Calculated properties

1. rhombohedral CsK3F4 (R-3m): HSE calculated direct gap E_g^dir 7.84 eV, D_calc 3.17 g/cm3, energy above the convex hull of competing phases 17 meV/atom
2. triclinic InHfTaO6 (P-1): r²SCANh calculated direct gap E_g^dir 4.82 eV, calculated E_g^SOC 4.81 eV, D_calc 9.18 g/cm3, energy above the convex hull of competing phases 51 meV/atom
3. orthorhombic Mn4CrS5 (C222_1): r²SCAN+rVV10 calculated direct gap E_g^dir 0.37 eV
4. orthorhombic RbGeI3 (Pnma): HSE calculated direct gap E_g^dir 2.85 eV
5. roquesite (CuInS2): r²SCANh calculated direct gap E_g^dir 1.09 eV, D_calc 4.75 g/cm3, energy above the convex hull of competing phases -68 meV/atom; vs expt.: band gap = 1.5 eV (tetragonal, direct), density = 4.74 g/cm³ (roquesite, chalcopyrite type, from X-ray cell)
6. BaCaCdSb2 (Cmc21): HSE calculated direct gap E_g^dir 1.04 eV
7. tetragonal La3MoN5 (I4/mcm): HSE calculated direct gap E_g^dir 1.58 eV
8. orthorhombic AgHgSbSe2S (Cmc2_1): HSE calculated direct gap E_g^dir 1.38 eV
9. orthorhombic Rb2SnBr4 (Cmce): HSE calculated direct gap E_g^dir 1.73 eV
10. monoclinic Y2ZrO5 (C2/c): r²SCAN calculated direct gap E_g^dir 4.95 eV
11. hexagonal Be2TcN3 (P6_3/mmc): r²SCAN calculated direct gap E_g^dir 1.69 eV
12. hexagonal Li3N (P6/mmm): HSE calculated direct gap E_g^dir 2.27 eV, D_calc 1.35 g/cm3, energy above the convex hull of competing phases -265 meV/atom; vs expt.: density = 1.3 g/cm³